{"formula": "a free-standing (001) film of 6 cation layers cut from antipolar orthorhombic (Pbca) ZrO2", "case": "indexed on a 10.1 × 5.3 × 5.1 Å cell, bare, doped with 1 Al for Zr and 1 interstitial H per 53 Å² cell, dopants in the second cation layer", "xc": "r²SCAN+rVV10", "remark": "not checked against measurements; includes a lasting rearrangement of the host", "mean Δ bond vector, doped vs undoped, in cation layer 1 from the dopant-side face [Å]": 0.74, "mean Δ bond vector, doped vs undoped, in cation layer 2 from the dopant-side face [Å]": 0.47, "mean Δ bond vector, doped vs undoped, in cation layer 3 from the dopant-side face [Å]": 0.07, "mean Δ bond vector, doped vs undoped, in cation layer 4 from the dopant-side face [Å]": 0.02, "mean Δ bond vector, doped vs undoped, in cation layer 5 from the dopant-side face [Å]": 0.01, "mean Δ bond vector, doped vs undoped, in cation layer 6 from the dopant-side face [Å]": 0.01}
{"formula": "amorphous oxide with a metal composition of In:Ga:Zn = 4:1:1", "case": "O atom (bonded to 3 In at 2.01 to 2.29 Å), melt-quench model no. 7, without defects", "xc": "r²SCAN with semicore states", "remark": "such values missed their lab check; a learned potential made the glass", "nuclear quadrupole coupling constant C_Q of ¹⁷O [MHz]": 5.35}